Calculations on the reaction SiCl3* → SiCl2* + Cl* on Si-terminated NiSi2(111) with r2SCAN+rVV10//rev-vdW-DF2 (remark: the same calculation in rev-vdW-DF2 missed its lab check) yield a transition-state energy relative to the adsorbed reactant of 1.01 eV.
With r2SCAN+rVV10, we obtain for a single Ru adatom on Sb-substituted W(110) (Sb in 1/4 of the top layer) (remark: the adatom is metastable, as it's lower once it enters or rearranges the surface; the adatom is partly embedded, or the surface buckles under it; the added element's arrangement is assumed) an energy change on exchange with a surface atom of -1.917 eV.
With a collision-limit estimate on CCSD(T)//PBE0-D3(BJ), we obtain for the gas-phase reaction SnF3 → SnF2 + F (remark: not checked against measurements) a log10 k∞ (s⁻¹), upper bound, 200 °C of -10.1, a log10 k∞ (s⁻¹), upper bound, 300 °C of -5.4 and a log10 k∞ (s⁻¹), upper bound, 400 °C of -2.2.
Calculations on an O atom (neighbours Zn at 1.83 Å (which has 3 O), Ga at 1.93 Å (5 O), In at 2.07 Å (5 O); 2.55 Å from the defect) at interstitial H (charge -1; as H on metal; nearest metals Zn at 1.7 Å, Ga at 1.8 Å, In at 2.6 Å, Ga at 3.2 Å and Zn at 3.2 Å) in amorphous InGaZnO_x (In/Ga/Zn molar ratio 3/1/2) with LAK on r2SCAN geometries (remark: such values missed their lab check; a learned potential made the glass; usually not the lowest form at this charge) yield a ¹⁷O quadrupole coupling C_Q (eQV_zz/h) of 3.61 MHz and a ηQ of 0.30.
Calculations on the sublimation 1/2 Ga2(C2H7N2)2H4(s) → GaC2H9N2(g) (C2H7N2 has SMILES CN(C)[NH-]) (molecular crystal, space group Cc, 2 formula units per primitive cell) with r2SCAN+rVV10//rev-vdW-DF2 (remark: the same calculation in rev-vdW-DF2 missed its lab check on differences between like compounds) yield an E_sub (no ZPE or thermal corrections) of 153.8 kJ/mol and an enthalpy of sublimation at 298 K of 146.4 kJ/mol.
Calculations on atomic N adsorbed on amorphous Si3N4 with 4.3 NH2 and 4.3 NH per nm² (coverage 0.86 per nm²) with ωB97M-V//r2SCAN+rVV10 (remark: not checked against measurements; one small patch, and a learned potential made the glass; the surface is metastable, as it has a lower form; a bond of the surface opens) yield an adsorption energy (negative if bound) of -2.94 eV and an E(adsorbate/surface) − E(surface) − ½E(N2) of 2.07 eV.
With r2SCAN+rVV10//rev-vdW-DF2, we obtain for CH3CH2CH2CH3 on the Ni/Si-terminated (111) surface of NiSi (remark: the same calculation in rev-vdW-DF2 missed its lab check) an adsorption energy E_ads (negative = bound) of -0.44 eV and a ΔE_form (ref. CH4(g) and H2(g)) of 1.78 eV.
Calculations on an N atom (in a molecule with no bond to the surface; bonded to H and 2 Si; accepting an H bond from O) of intact adsorbed SiMe3(NHSiMe3) on OH-terminated α-cristobalite SiO2(101) bearing 4.9 single Si–OH groups per square nanometer (coverage 0.61 per nm²) with r2SCAN on r2SCAN+rVV10 geometries yield a net Bader charge of the nitrogen atom in the ground state of -1.93 e, a Bader charge on core-ionised N, counting the hole's positive charge of -1.54 e and an adsorbate's uptake of Bader electrons in response to core ionisation (overstates the charge transfer) of 0.09.
With rev-vdW-DF2, we obtain for an ordered monolayer of the sulfonic acid C8H18O3S (R-SO3H → RSO3* + H*, R = octyl, H* on a surface anion) on α-Al2O3 (surface orientation (0001), no adsorbates) (remark: not checked against measurements; a small difference, which magnifies errors) a ΔE per added molecule (2.56 → 3.41 molecules/nm², ΔE < 0 favorable) of -3.6 eV and a ΔE per added molecule (3.41 → 5.11 molecules/nm², ΔE < 0 favorable) of -2.0 eV.
Calculations on the reaction N-AlEt2* + NH3 + NH3 → N-AlEt(NH2)* + C2H6 + NH3 (co-reactant's ligand exchange; following N-H* + AlEt3 → N-AlEt2* + C2H6; the grafted Al is bonded to one N and one NH2 of the surface) on AlN(10-10) fully covered by NH2 on the top Al sites and H on the top N sites, one per site (0.93 nm² cell) with HSE06-D3(BJ)//r2SCAN+rVV10 (remark: r2SCAN+rVV10 missed its lab check on barriers; a higher saddle may lie on the way; a lower path may exist) yield an activation barrier from the adsorbed state of 1.92 eV, an energy of the transition state above the separated reactants of 1.06 eV and an Ea,rev (from adsorbed products) of 2.50 eV.
Calculations on a C atom (bonded to H and 2 C, and to Mo of the surface; C-C 1.43 to 1.45 Å, C-surface Mo 2.55 Å; one of 3 alike) of intact adsorbed benzene on bare Mo(110) (coverage 0.89 per nm²) with PBEsol ΔSCF on r2SCAN+rVV10 geometries (remark: its lab check passed, but had no case like this) yield a C 1s core-level binding energy relative to EF (calibrated against one experimental peak) of 284.63 eV.
Calculations on an O atom (bonded to 1 In, 1 Ga and 1 Zn; 2.75 Å from the defect) at interstitial H (charge +1; as a hydroxyl; nearest metals In at 2.6 Å, Ga at 2.6 Å, In at 2.7 Å, Ga at 2.8 Å and In at 2.8 Å) in amorphous InGaZnO_x (In/Ga/Zn molar ratio 2/1/1) with HSE06 on r2SCAN geometries (remark: such values missed their lab check; a learned potential made the glass) yield a ¹⁷O quadrupole coupling C_Q (eQV_zz/h) of 5.42 MHz.